Computed values

Compound  Functional  Remark  Result
monoclinic Li3TaO4(001) with a trigonal PtS2(0001) overlayer  r²SCAN+rVV10 with HSE06 band edges  -  VBM of PtS2 relative to Li3TaO4 1.59 eV; CBM of PtS2 relative to Li3TaO4 -3.36 eV
P42/mnm MgF2(100) on F-43m AlP(110)  r²SCAN+rVV10 with HSE06 band edges  -  VBM of MgF2 relative to AlP -5.89 eV; CBM of MgF2 relative to AlP 1.47 eV
cubic Ge(100) with a cubic MgSe(100) overlayer, fit 3  r²SCAN+rVV10 with HSE06 band edges  -  VBM of MgSe relative to Ge -2.05 eV; CBM of MgSe relative to Ge -0.188 eV
cubic GaAs(110) with an α-CdP2(100) overlayer  r²SCAN+rVV10 with HSE06 band edges  -  VBM of CdP2 relative to GaAs -0.625 eV; CBM of CdP2 relative to GaAs 0.187 eV
perovskite CaSnO3(001) with a cubic Li2S(110) overlayer  r²SCAN+rVV10 with HSE06 band edges  -  VBM of Li2S relative to CaSnO3 0.940 eV; CBM of Li2S relative to CaSnO3 1.06 eV
orthorhombic Ta3N5(110) with an orthorhombic FeP2(010) overlayer  r²SCAN+rVV10 with HSE06 band edges  -  VBM of FeP2 relative to Ta3N5 0.793 eV; CBM of FeP2 relative to Ta3N5 0.172 eV
Fm-3m SrO(100) on Cmc21 ZrGeTe4(010)  r²SCAN+rVV10 with HSE06 band edges  -  VBM of SrO relative to ZrGeTe4 -1.30 eV; CBM of SrO relative to ZrGeTe4 2.84 eV
tetragonal CuGaS2(110) with an orthorhombic Sr2SnS4(010) overlayer, fit 2  r²SCAN+rVV10 with HSE06 band edges  -  VBM of Sr2SnS4 relative to CuGaS2 -1.13 eV; CBM of Sr2SnS4 relative to CuGaS2 0.267 eV
cubic InP(110) with a cubic InSb(110) overlayer  r²SCAN+rVV10 with HSE06 band edges  -  VBM of InSb relative to InP 0.528 eV; CBM of InSb relative to InP -0.765 eV
rock-salt NaI(110) with a wurtz-stannite Cu2CdSiS4(010) overlayer, fit 3  r²SCAN+rVV10 with HSE06 band edges  -  VBM of Cu2CdSiS4 relative to NaI 0.819 eV; CBM of Cu2CdSiS4 relative to NaI -1.29 eV
ferroelectric orthorhombic HfO2(100) with a cubic YN(100) overlayer  r²SCAN+rVV10 with HSE06 band edges  -  VBM of YN relative to HfO2 2.44 eV; CBM of YN relative to HfO2 -2.54 eV
spinel ZnCr2O4(100) with an orthorhombic Rh2S3(100) overlayer  r²SCAN+rVV10 with HSE06 band edges  -  VBM of Rh2S3 relative to ZnCr2O4 1.17 eV; CBM of Rh2S3 relative to ZnCr2O4 -1.94 eV
cubic SrTiO3(110) with a monoclinic Pb2O3(100) overlayer  r²SCAN+rVV10 with HSE06 band edges  -  VBM of Pb2O3 relative to SrTiO3 1.13 eV; CBM of Pb2O3 relative to SrTiO3 -0.213 eV
rhombohedral Sr3P2O8(01-12) with a monoclinic Nb2O5(100) overlayer, fit 2  r²SCAN+rVV10 with HSE06 band edges  -  VBM of Nb2O5 relative to Sr3P2O8 0.0253 eV; CBM of Nb2O5 relative to Sr3P2O8 -3.40 eV
rhombohedral Al2O3(0001) with a rhombohedral KLaS2(0001) overlayer  r²SCAN+rVV10 with HSE06 band edges  -  VBM of KLaS2 relative to Al2O3 2.32 eV; CBM of KLaS2 relative to Al2O3 -2.43 eV
monoclinic Ga2O3(100) with an orthorhombic PtF4(010) overlayer  r²SCAN+rVV10 with HSE06 band edges  -  VBM of PtF4 relative to Ga2O3 -1.32 eV; CBM of PtF4 relative to Ga2O3 -2.18 eV
monoclinic TiS3(001) with a SiC(110) (F-43m) overlayer  r²SCAN+rVV10 with HSE06 band edges  -  VBM of SiC relative to TiS3 -0.854 eV; CBM of SiC relative to TiS3 0.283 eV
cubic InAs(110) with a cubic Mg2Ge(110) overlayer  r²SCAN+rVV10 with HSE06 band edges  -  VBM of Mg2Ge relative to InAs 0.794 eV; CBM of Mg2Ge relative to InAs 0.924 eV
PbFCl-type LaSF(001) with a hexagonal CdS(10-10) overlayer  r²SCAN+rVV10 with HSE06 band edges  -  VBM of CdS relative to LaSF 0.670 eV; CBM of CdS relative to LaSF 0.508 eV
tetragonal CuGaSe2(101) with a wurtz-stannite Cu2HgSiSe4(010) overlayer  r²SCAN+rVV10 with HSE06 band edges  -  VBM of Cu2HgSiSe4 relative to CuGaSe2 -0.396 eV; CBM of Cu2HgSiSe4 relative to CuGaSe2 -0.720 eV
orthorhombic Si2N2O(110) with a monoclinic ZrSe3(001) overlayer  r²SCAN+rVV10 with HSE06 band edges  -  VBM of ZrSe3 relative to Si2N2O 1.43 eV; CBM of ZrSe3 relative to Si2N2O -4.27 eV
α-B6O(01-12) with a β-NaN3(01-12) overlayer  r²SCAN+rVV10 with HSE06 band edges  -  VBM of NaN3 relative to B6O -1.81 eV; CBM of NaN3 relative to B6O 0.624 eV
monoclinic HgCdO2(11-1) with a trigonal GeO2(10-11) overlayer  r²SCAN+rVV10 with HSE06 band edges  -  VBM of GeO2 relative to HgCdO2 -2.14 eV; CBM of GeO2 relative to HgCdO2 1.44 eV
tetragonal CuGaS2(110) with a cubic PbTe(110) overlayer  r²SCAN+rVV10 with HSE06 band edges  -  VBM of PbTe relative to CuGaS2 0.530 eV; CBM of PbTe relative to CuGaS2 -1.27 eV
monoclinic Ga2O3(100) with a tetragonal InGaP2(100) [zincblende (110)] overlayer  r²SCAN+rVV10 with HSE06 band edges  -  VBM of InGaP2 relative to Ga2O3 2.57 eV; CBM of InGaP2 relative to Ga2O3 0.180 eV
hexagonal ZnO(10-10) with a rhombohedral KPrO2(0001) overlayer  r²SCAN+rVV10 with HSE06 band edges  4f levels left out  VBM of KPrO2 relative to ZnO 1.85 eV; CBM of KPrO2 relative to ZnO 4.35 eV
tetragonal AlGaAs2(112) [zincblende (110)] with a perovskite LaLuO3(100) overlayer  r²SCAN+rVV10 with HSE06 band edges  -  VBM of LaLuO3 relative to AlGaAs2 -2.59 eV; CBM of LaLuO3 relative to AlGaAs2 2.22 eV
monoclinic MgMoO4(110) with a trigonal Nd2O2Se(0001) overlayer  r²SCAN+rVV10 with HSE06 band edges  4f levels left out  VBM of Nd2O2Se relative to MgMoO4 2.67 eV; CBM of Nd2O2Se relative to MgMoO4 0.539 eV
R-3m RbTmO2(10-14) on P2/c LuTaO4(010)  r²SCAN+rVV10 with HSE06 band edges  4f levels left out  VBM of RbTmO2 relative to LuTaO4 1.75 eV; CBM of RbTmO2 relative to LuTaO4 1.16 eV
trigonal Pr2O2S(0001) with a cubic Dy2O3(110) overlayer  r²SCAN+rVV10 with HSE06 band edges  4f levels left out  VBM of Dy2O3 relative to Pr2O2S -1.15 eV; CBM of Dy2O3 relative to Pr2O2S 0.470 eV
monoclinic ZrSe3(001) with a rhombohedral Y6WO12(01-12) overlayer  r²SCAN+rVV10 with HSE06 band edges  -  VBM of Y6WO12 relative to ZrSe3 -0.256 eV; CBM of Y6WO12 relative to ZrSe3 3.21 eV
cubic Ge(110) with a tetragonal Cu2S(100) overlayer, fit 3  r²SCAN+rVV10 with HSE06 band edges  -  VBM of Cu2S relative to Ge -0.765 eV; CBM of Cu2S relative to Ge -0.119 eV